Simulation summary

Task: estimate the HSE06 result for tetragonal Cd$_2$OS (I$\bar{4}$2d).
Answer: theoretical band gap E$_g$ 1.34 eV

Task: estimate the r2SCAN result for rhombohedral La$_2$Pd$_6$B (R$\bar{3}$m).
Answer: a 5.900 angstrom, c lattice constant 15.65 angstrom, ρ 9.787 g/cm³, mean NN distance 2.370 angstrom and minimum interatomic distance 2.203 angstrom

Q: What does HSEsol+SOC give for monoclinic Nb$_3$CN$_2$ (P2$_1$)?
A: The mean density of states in a window of roughly ±0.4 eV centred on E$_F$ is 0.277 states/eV per atom.

Task: estimate the PBEsol result for a (11-20) film of Zr2InN (about 10 Å thick (on the ordered crystal's own axes), with Al for the outermost In).
Answer: mean density of states in a window of roughly ±0.2 eV centred on E$_F$ 0.474 states/eV per atom